[HSE06] interstitial Si near the interface of Si4O5N2 on Si(001), 1.6 Å into the Si from interface 1, bonded to 5 Si at charge +2, bonded to 4 Si at charge -1 (remark: one site in one model; the defect moves or rebonds away from this site; its depth differs with its charge; this method missed its lab check; includes rebonding): defect level for the vertical transition from charge +2 to +1, measured from the silicon valence band edge = 0.48 eV, ionic relaxation energy in charge state +1 after a vertical transition from charge state +2 = 0.43 eV, mass-weighted displacement ΔQ between charge states +2 and +1 = 4.7 amu^½ Å
[HISS] rutile titanium dioxide, Zn-on-Ti substitution (ZnTi), net spin 0 μB at charge 0 and 1 μB at charge -1, in a metastable form at charge -1 (remark: one charge is never the lowest (negative U); the carrier changes its orbital on the way; depends on the cell's size; the host also self-traps holes; from an extrapolated curve; such barriers missed their lab check, and real ones can be far lower): classical hole capture barrier at charge -1 from the configuration coordinate diagram = 1.13 eV
[rev-vdW-DF2] reaction Al(CH3)2Cl* → Al(CH3)2* + Cl* on Al-terminated γ-TiAl(110) precovered with 17.5 Al per nm², 1.37 nm² cell: length of the breaking Al-Cl bond in the transition state = 3.49 Å, ν_imag of the transition state (magnitude, slab frozen) = 55 cm⁻¹, net Bader charge of the adsorbate at the transition state = -0.43 e, ΔE_ZPE‡ for the forward reaction = -0.02 eV
[r2SCAN] NbAs (I41md), free-standing 0.68 nm thick (112) film, 6 atomic layers, unlike faces with the top one Nb-terminated, with 3.2 H atoms/nm² adsorbed in an ordered layer on the top face, 300 K, current along [11-1] (remark: not checked against measurements; magnetic here, unlike the bulk, perhaps spuriously; functionals differ widely on its moments; gapped, so only thermal carriers conduct and the value is very unsure): conductance per unit width in the ballistic limit = 0.197 G₀/nm, area-normalized ballistic conductance = 0.0224 ×10¹⁵ S/m², ballistic G/A as a fraction of the bulk value = 0.755, (σ/τ)/(σ/τ)_bulk at equal constant τ = 0.387, percentage of ballistic conductance carried by majority-spin electrons = 84 %, fraction of the adsorbate-free film's ballistic conductance along the same lattice direction = 0.522
[HSE06 + one-dimensional multiphonon theory] gallium arsenide (GaAs), Sn-vacancy pair (SnGa–VAs), net spin 1 μB at charge +1 and 0 μB at charge 0, in a metastable form at charge +1 (remark: one charge is never the lowest (negative U); from an extrapolated curve; such values missed their lab check badly, and real capture can be far faster): hole capture cross-section σp at 300 K via direct multiphonon emission, defect charge q = 0 before capture = 6.2e-14 cm², hole capture cross-section σp at 150 K via direct multiphonon emission, defect charge q = 0 before capture = 9.9e-14 cm², hole capture cross-section σp at 450 K via direct multiphonon emission, defect charge q = 0 before capture = 4.4e-14 cm², direct multiphonon rate coefficient for hole capture at T = 300 K into the defect with initial charge q = 0 = 9.5e-07 cm³/s, Ea(σp) near 300 K, q = 0 before capture = -0.02 eV
[HSE06 ΔSCF on r2SCAN+rVV10 geometries] pristine In0.5Ga0.5As (110) facet, C atom (bonded to 3 H and N; one of 4 alike) of intact adsorbed SiMe2(NMe2)2, coverage 0.69 per nm² (remark: its lab check passed, but had no case like this; the alloy is an ordered stand-in): C 1s binding energy (referenced to the vacuum level of the adsorbate-free surface, calibrated to one measured line) = 290.84 eV
[r2SCAN+rVV10 on r2SCAN geometries] iridium (Ir) (Fm-3m, no. 225), cleavage fracture on a (111) plane decorated with Os_Ir substitutional defects, 3.91 Os per nm² or 1 per 4 primitive cells of the plane, neutral cell, cut between atomic planes 2.22 Å apart (remark: the same calculation in r2SCAN missed its lab check): change in relaxed work of separation per Os atom (bulk-to-surface segregation energy, negative if embrittling) = 0.27 eV, relative change in relaxed work of separation with respect to the pure crystal = 2.8 %
[ωB97M-V//ωB97X-D3(BJ)] pre-reactive complex for the protonolysis reaction Al(C2H5)F2 + HF → AlF3 + C2H6 in the gas phase, singlet (remark: not checked against measurements): enthalpy change from the free reactants at 298 K = -53.8 kJ/mol
[ωB97X-D3(BJ)] the transition state of the gas-phase silylation Co(Me-amd)2 + Si2H6 → Co(Me-amd)(SiH3) + SiH3N(C(CH3)(NCH3))(CH3), quartet path; Me-amd: N,N'-dimethylacetamidinate: net unpaired spin population on the atoms from the first reactant = 2.78
[HISS] vacant O site near the interface of amorphous Al2O3 on bixbyite-phase In2O3(001), 5.1 Å into the amorphous Al2O3 from interface 2, at a site bonded to 3 Al, Fermi level at the VBM of bixbyite In2O3, against O2 molecules (remark: one site in one model; not checked against measurements): ΔEf, charge state +1 = 2.84 eV, ΔEf, charge state 0 = 7.28 eV
[r2SCAN molecular dynamics] initially clean Al(110) surface with F at a coverage of 6.7 × 10¹⁴ cm⁻², recoil ejection of F from the surface, kick along the outward normal to the F atom, which has 1 F-Al bond to the surface and is outermost, 0.90 nm² cell at 0 K (remark: not checked against measurements): outward kinetic energy of escaped fluorine (estimated, 8.173 eV recoil) = 0.08 eV, outward kinetic energy of escaped fluorine (estimated, 10.42 eV recoil) = 2.73 eV
[RPBE ΔSCF on r2SCAN+rVV10 geometries] bare Mo(110), C atom (bonded to H, 2 C and Ni) of intact adsorbed NiCp2, coverage 0.89 per nm² (remark: not checked against measurements; partly dissociated, with a bond stretched by over 18%; at best metastable, as a reacted form is lower): work-function-corrected C 1s binding energy shift vs. C with 4 bonded H neighbours in CH4 vapour (Φ of the adsorbate-free surface added) = -2.27 eV
[DD-PBE0 on HSE06 geometries] germanium (Ge), substitutional Co (CoGe), at the measured lattice, charge -1, spin 1, about C3v symmetry, nucleus: Ge with 4 Ge at 2.44 to 2.45 Å, 6.18 Å from the atom with the most spin, mean of 6 alike (remark: a mean over unlike nuclei or directions; sensitive to the k-mesh): N↑ − N↓ in the atom's Voronoi cell = 0.015 electrons
[r2SCAN+rVV10] initially bare amorphous InGaZnO4, after replacing 7.7 O per nm² by 2 Cl each, 1.16 nm² cell (remark: a rebuilt layer, which a real surface needn't reach; from a provisional projection; one patch of a glass that a learned potential made): average Zn-O back-bond ICOHP before surface modification (bonds that stay intact, surface Zn that receives 1 added Cl) = -2.01 eV, average Zn-O back-bond ICOHP after surface modification (unbroken bonds, surface Zn with 1 added Cl) = -1.77 eV
[CCSD(T)//ωB97X-D3(BJ)] gaseous Sc(vinyl)3, name: trivinylscandium (remark: not checked against measurements): VIE = 9.03 eV, adiabatic ionization energy (rearranged cation) = 5.61 eV, adiabatic EA with rearrangement of the anion = 0.21 eV, vertical detachment energy (VDE) of the structurally rearranged anion = 0.81 eV
[r2SCAN with semicore states] amorphous In-Ga oxide (In:Ga = 1:1), O atom (bonded to 1 In and 2 Ga at 1.90 to 2.08 Å), defect-free, quenched sample 6 (remark: such values missed their lab check; a learned potential made the glass): C_Q (e²qQ/h) of ¹⁷O = 5.08 MHz